First-principles data

With HSE06 ΔSCF on r2SCAN+rVV10 geometries, we obtain for a surface Hf atom (bonded to 6 O, and to O of the adsorbate; 3.2 Å below the adsorbate-free surface's top heavy atom) beside intact adsorbed SiMe3(OEt) on a-HfO₂ (6.7 OH/nm²) (at a coverage of 0.84/nm²) (remark: its lab check passed, but had no case like this; one small patch, and a learned potential made the glass; less sure for a transition metal in a compound) a Hf 4f7/2 relative binding energy (substrate line set to zero) of 0.35 eV.